DFT results

With r2SCAN, we obtain for a (11-21)-oriented Ta2CuZn3 surface in P63/mmc, no. 194 an E_surf of 2.24 J/m^2.
With r2SCAN, we obtain for the (001) surface of YNiSi2 in Cmcm (no spin) an E_surf of 1.47 J/m^2.
With r2SCAN+rVV10, we obtain for a (110)-oriented Tl2MgSnTe4 surface in I-42m, no. 121 (remark: may be polar) an E_surf of 0.57 J/m^2.
Calculations on a (10-11)-oriented ErNi6Si4 surface in P-6m2, no. 187 (spin-unpolarized) with r2SCAN yield an E_surf of 1.90 J/m^2.
Calculations on a (0001)-oriented Mg3As2I12 surface in P-3, no. 147 with r2SCAN yield an E_surf of 0.02 J/m^2.
Calculations on the (311) facet of (BF3)(PF3) in P213, no. 198 with r2SCAN+rVV10 (remark: perhaps lowered by a distortion) yield an E_surf of 0.04 J/m^2.
Calculations on a (110)-oriented chalcopyrite cadmium silicon arsenide surface with r2SCAN yield an E_surf of 0.62 J/m^2.
With r2SCAN, we obtain for a (10-10)-oriented ThAu2Sn surface in P63/mmc, no. 194 an E_surf of 1.10 J/m^2.
Calculations on the (110) surface of ErMgHg2 in Fm-3m with LDA yield an E_surf of 1.14 J/m^2.
Calculations on the (11-23) surface of AlGe8As in R3m with r2SCAN+rVV10 (remark: may be polar) yield an E_surf of 1.27 J/m^2.
With r2SCAN, we obtain for a (110)-oriented Ge2As2S7 surface in Pna21, no. 33 an E_surf of 0.27 J/m^2.
Calculations on a (11-23)-oriented K2CuZnSb2 surface in P-6m2, no. 187 with r2SCAN+rVV10 yield an E_surf of 0.51 J/m^2.
With r2SCAN+rVV10, we obtain for a (011)-oriented Cs3AsTe4 surface in Pnma, no. 62 (remark: may be polar) an E_surf of 0.27 J/m^2.
Calculations on a (100)-oriented Cs2ZrBi2 surface in Ibam, no. 72 with r2SCAN yield an E_surf of 0.18 J/m^2.
Calculations on a (210)-oriented LiCuSi surface in Pnma, no. 62 with r2SCAN yield an E_surf of 0.72 J/m^2.
With r2SCAN, we obtain for a (001)-oriented Ba2LaAgTi4O12 surface in I4/mmm, no. 139 an E_surf of 1.03 J/m^2.
With r2SCAN, we obtain for a (012)-oriented silicon dioxide surface in P212121, no. 19 an E_surf of 2.24 J/m^2. As measured, SiO2 (phase not stated) has a mean surface energy of 0.287 J/m².
With r2SCAN, we obtain for a (101)-oriented cotunnite-type zirconium dioxide surface an E_surf of 1.38 J/m^2. Experimentally, ZrO2 (amorphous) has a mean surface energy of 0.7 J/m² (surface enthalpy, derived from experimental data).
With r2SCAN, we obtain for a (23-1)-oriented Sr3Mg2CdZn3Sb6 surface in P2/m, no. 10 an E_surf of 0.50 J/m^2.
Calculations on a (10-11)-oriented Mn2Co4AlSn surface in R-3m, no. 166 with r2SCAN yield an E_surf of 1.98 J/m^2.
With r2SCAN, we obtain for a (01-12)-oriented MgZn4InAlO8 surface in R3m, no. 160 an E_surf of 1.42 J/m^2.
With r2SCAN, we obtain for the (001) surface of Mg2Ti3O8 in P-1 an E_surf of 0.88 J/m^2.
With PBEsol, we obtain for a (213)-oriented germania surface in I41/amd, no. 141 an E_surf of 1.02 J/m^2.
Calculations on the (10-10) surface of GaBCH3F3 in P-3m1 with r2SCAN+D4 (remark: perhaps lowered by a distortion) yield an E_surf of 0.04 J/m^2.
Calculations on the (110) surface of GeOsSe in Pmn21 with r2SCAN+rVV10 yield an E_surf of 1.45 J/m^2.
With r2SCAN, we obtain for the (101) surface of CoNi2Pt in P4/mmm an E_surf of 2.28 J/m^2.
With r2SCAN+rVV10, we obtain for the (110) surface of In3AlN4 in I-42m an E_surf of 1.95 J/m^2.
With r2SCAN, we obtain for a (0001)-oriented Hf3In2P2 surface in R-3m, no. 166 an E_surf of 0.67 J/m^2.
With r2SCAN, we obtain for a (211)-oriented Nb6Si5 surface in Ibam, no. 72 an E_surf of 2.27 J/m^2.
With r2SCAN, we obtain for a (001)-oriented Tl2Sb2O(PO4)2 surface in P-1, no. 2 an E_surf of 0.17 J/m^2.
Calculations on a (110)-oriented Tl2HgCdO4 surface in P4/mmm, no. 123 with r2SCAN (remark: perhaps lowered by a distortion) yield an E_surf of 0.13 J/m^2.
With r2SCAN, we obtain for a (210)-oriented BaAgTiNbO6 surface in F-43m, no. 216 an E_surf of 1.11 J/m^2.